First-principles data

With HSE06, we obtain for monoclinic SnReSe$_{4}$ [C2/m] a theoretical electronic band gap of 0.00 eV.